Compound; Space group; Theory; Average interband contribution to Im(ε) in the 800–2500 nm range
orthorhombic Y3InSe2; Immm, No. 71; r2SCAN+rVV10; 21